Calculated properties

Calculations on CuIr in C2/m, no. 12 with DFT (PBEsol) yield a volume of 12.9 Å³/atom. Calculations on INaO<sub>4</sub>(001) in C2/c, no. 15 (11.7 Å thick) with DFT (PBEsol) yield an ionization energy of 8.22 eV. Calculations on V<sub>Rh</sub> (q = 0) (site 4 of 4) in In<sub>3</sub>Rh<sub>7</sub> in P-1, no. 2 (30 atoms/cell) with hybrid DFT (HSE06) yield a density of states within about 0.4 eV of the Fermi level of 0.626 states/eV per atom. With r²SCAN+SOC, we obtain for Ge<sub>2</sub>MgSrZn in I-4m2, no. 119 an energy of formation of -0.47 eV/atom.